Formula; Symmetry; System; Theory; Remark; Result
substitutional Pd atom in the topmost atomic layer of the stepped Ir(211) surface; -; -; RPBE on rescaled rev-vdW-DF2 geometries; the same calculation in rev-vdW-DF2 missed its lab check on pure metals; "Pd_Ir defect formation energy with chemical potentials from solid Pd and solid Ir -0.61 eV; ΔE_seg (this site minus the equivalent site at 4.6 Å depth) -1.09 eV"
Si₃N₄ layer on the (001) surface of silicon; -; "Si atom (bonded to 1 H at 1.50 Å and 3 N at 1.67 to 1.74 Å; bonded to the added H; 1.8 Å into the amorphous Si3N4 from the interface) at an N vacancy with added H (charge 0; 0.3 Å into the amorphous Si3N4 from the interface) in a stack"; HSE06 ΔSCF; "atoms' shifts narrowly missed their lab check; one small model of the interface; atoms move off their sites; the frozen core made Si's shifts 12% too large in test molecules; includes this model's interface dipole"; Si 2p CLS vs. the average BE inside defect-free Si 2.06 eV
R-type (parallel) bilayer GaSe with the stacking sequence AbbA BccB; -; P_⊥ = 1 GPa, sites bottom → top, anions uppercase; rev-vdW-DF2; "not checked against measurements; sensitive to the choice of valence shells"; spacing of the atomic planes bounding the van der Waals gap 3.041 Å
SiCl adsorbed on Si-terminated Mo3Si(110) precovered with 14.8 Si per nm²; -; 1.35 nm² cell; RPBE//rev-vdW-DF2; "the same calculation in rev-vdW-DF2 missed its lab check on clean surfaces; the layer has a lower arrangement that the search missed; the clean surface was searched harder than the layer"; weakening of adsorption relative to the clean surface (positive if weaker) 0.69 eV
oxygen vacancy with an added fluorine atom near the interface of orthorhombic Hf₀.₅Zr₀.₅O₂(100) deposited on amorphous SiO₂; -; 0.3 Å beyond interface 2, inside orthorhombic Hf₀.₅Zr₀.₅O₂; HSE06 hybrid DFT; "one site in one model; the defect moves or rebonds away from this site"; "total spin moment in charge state +1 0.00 μB; minimum bond length at the F atom (F–Hf bond), charge state +1 2.066 Å; IAO atomic charge of F for the defect in charge state +1 -0.47 e"
thermal ALD of nickel on Ni(111) from nickelocene, then O₂, then H₂; -; doses: 10 Pa for 2 s then 100 Pa for 10 s then 100 Pa for 10 s, with 5 s purges; a mean-field microkinetic model on r2SCAN+rVV10//rev-vdW-DF2 (worse than guessing on published processes); "this model missed its lab check; the model has no sink for the precursor's carbon, so any that stays limits growth; self-limited growth"; "net Ni loading per cycle at T = 100 °C 2.4 atoms/nm²; net Ni loading per cycle at T = 300 °C 1.7 atoms/nm²; net Ni loading per cycle at T = 400 °C 1.7 atoms/nm²"
Si₂H₆ adsorbed on Ni/Si-terminated NiSi(111) precovered with 1.9 (EtCp) per nm²; -; supercell area of 1.54 nm²; optB88-vdW//rev-vdW-DF2; the same calculation in rev-vdW-DF2 missed its lab check on clean surfaces; adsorbate binding energy (negative = attractive) -0.60 eV
dissociation of adsorbed HCl into adsorbed Cl and H on Si-terminated NbSi₂(101̄2) precovered with 9.1 Cl per nm²; -; supercell area of 1.53 nm²; rev-vdW-DF2; "this method missed its lab check on clean surfaces' barriers; the surface itself rearranges; the layer rearranges into a higher form than its reference, and a lower one may exist; the layer rearranges into a lower form than its reference; the layer has a lower arrangement that the search missed; counts from the reactant's rearranged layer; the search may have missed a lower arrangement of the layer; may include a further rebuilding of the surface"; reverse activation barrier from the separately adsorbed products 1.97 eV
Al₇BN₈; Cm; point defect Ni_Al, atomically ordered alloy, substitution at the 4b Wyckoff site, 4 neighbouring N atoms, average site–N distance 1.90 Å; DD-RSH-CAM; this method missed its lab check on levels; "zero-phonon energy for electron capture at a centre of charge 0 4.00 eV; relaxation energy for electron capture in charge state 0 1.05 eV; average phonon energy for electron capture in charge state 0 83 meV; lower limit on the Huang–Rhys factor for electron capture by a center of charge 0 12.8; classical NMP barrier (e⁻ capture, initial charge state 0) 2.06 eV; luminescence band maximum for radiative capture of an electron by the defect with charge 0 2.95 eV"
diamond (carbon); -; v_C-Mg_C, charge -3, spin 1/2, about Ci symmetry, nucleus: C with 3 C at 1.49 to 1.51 Å and 1 Mg at 2.06 Å, 2.75 Å from the atom with the most spin, mean of 2 alike; r2SCAN on HSE06 geometries; -; integrated spin magnetization in the atom's Voronoi volume 0.163 electrons
NO adsorbed on the MeCp-precovered Ru(0001) surface (1.9 MeCp/nm²); -; supercell area of 1.59 nm²; rev-vdW-DF2; -; "shortest interfacial N–Ru bond, adsorbate N to surface Ru 2.03 Å; intra-adsorbate N–O bond length 1.25 Å"
wurtzite GaN; P63mc; P on N's site next to a vacancy of Ga, net spin 1 μB at charge 0 and 0 μB at charge -1; r2SCAN meta-GGA; "the same atoms are lower as another defect; it has rearranged away from the named sites; one charge would lose its carrier to a band; one vibration describes it poorly; from an extrapolated curve; such values missed their lab check"; mean number of phonons emitted (Huang–Rhys factor) on relaxing in charge state -1 from the charge 0 geometry 85
ordered Ga₀.₅Al₀.₅Sb; P4̄m2; point defect As_Ga, ordered alloy, chemical potentials referenced to the elemental phases; rev-vdW-DF2 with HSE06 band edges; not checked against measurements; "formation energy with the Fermi level at midgap 1.44 eV; defect charge state q (E_F at midgap) 0.00 e"
a free-standing (010) film of 6 cation layers cut from polar orthorhombic (Pca21) HfO2; -; polar axis c, with 2 × (O added as a peroxide) on each face per 26 Å² cell; LDA on r2SCAN+rVV10 geometries; "not checked against measurements; the bare film is only metastable"; peroxide formation energy per added O, referenced to the clean slab and O₂ (negative = exothermic) -0.233 eV
ordered Hf₀.₅Zr₀.₅O₂; Pc; Ta_Hf-Ga_Hf, polar orthorhombic phase, Hf and Zr in alternate (001) planes, charge +1, spin 1/2, about C1 symmetry, nucleus: O with 2 Hf at 2.03 to 2.23 Å and 1 Zr at 2.15 Å, 2.61 Å from the atom with the most spin; r2SCAN on HSE06 geometries; "a lower, rearranged state exists; in a test radical the isotropic part was over 25% off the all-electron value"; "isotropic ¹⁷O HFCC -19.5 MHz; axial component of the ¹⁷O hyperfine tensor, (A∥ − A_iso)/2 -16.8 MHz"
monoclinic gallium oxide; -; Fe_Ga-Be_Ga, lowest-energy configuration for each charge state; HSE06 hybrid DFT; "the supercell may bias an open shell's anisotropy; not checked against measurements"; "defect level E(+1/0) − E_v, hydrostatic strain with ΔV/V₀ = -1.5% 0.872 eV; defect level E(+1/0) − E_v, hydrostatic strain with ΔV/V₀ = +1.5% 0.795 eV; ε(+1/0) − E_VBM at -2% biaxial (001) strain 0.945 eV; ε(+1/0) − E_VBM at +2% biaxial (001) strain 0.632 eV; (+1/0) charge transition level above the VBM at -1% strain under uniaxial stress along [100] 0.869 eV; (+1/0) charge transition level above the VBM at +1% strain under uniaxial stress along [100] 0.790 eV"